Calculated properties

| crystal | symmetry | case | theory | remark | density of states within about 0.2 eV of the Fermi level [states/eV per atom] |
|---|---|---|---|---|---|
| BiCaMg | I4/mmm | - | v2-sregTM | - | 0.237 |
| ScCo2BSi | I4mm | (100) surface, 5.4 Å film | r2SCAN meta-GGA | - | 0.678 |
| Al3Pd4Zr (10-10) | R-3m | 6.3-Å-thick slab | HSEsol | - | 0.391 |
| Mo6NbTa5 (001) | Immm | 13.5-Å-thick slab | DFT-LDA | - | 0.839 |
| AsSn | - | (110)-oriented slab, ~12 Å thick, outermost Sn replaced by Ge | WC | doubtful | 0.376 |
| Os2U (10-10) | P63/mmc | 14.0-Å-thick slab | BEEF-vdW | - | 1.951 |
| Ag9Cu | P4/mmm | (110) surface, 6.1 Å film | r2SCAN meta-GGA | - | 0.266 |
| Hf5Ga | Cmmm | - | r2SCAN+SOC | - | 0.981 |